Simulation summary

Al1 As2 Ga2 P1 (space group #156) by GFN1-xTB (tight binding) => wavenumber of the lowest-lying optical phonon at the Brillouin zone centre (negative if imaginary) 45.68 1/cm
Ga4P2AsSb (space group Pmm2) by PET-MAD-S 1.6+D3(BJ) (machine-learned potential) => cell volume per atom 22 Å³/atom
Al1 Sb1 (space group #205) by r2SCAN => largest normal-mode wavenumber at the simulation cell's Brillouin-zone center 308.4 1/cm
Al1 Ca1 Ga2 Zn1 (space group #119), biaxially strained by -1.5% in the (001) plane by BLYP => density of states within about 0.2 eV of the Fermi energy 0.222 states/eV per atom, E_strained − E_unstrained 3.252 meV per atom, direction-averaged in-plane stress σip (positive for tension) -1.625 GPa
CdZnSeTe (space group Pmm2), +3% biaxial strain in the (001) plane by PET-MAD-S 1.6 (machine-learned potential) => E_strained − E_unstrained 8.252 meV per atom, direction-averaged in-plane stress σip (positive for tension) 1.528 GPa
Al2 Ga1 N4 Sc1 (space group #8), under uniaxial strain of -3% in the [001] direction by AM05 => theoretical smallest direct gap 3.485 eV
Pd1 Sr1 Te1 (space group #216) by QSGW => theoretical Eg 1.1 eV
Ti4AlSn (space group C2/m) by LDA => theoretical Eg 0.0 eV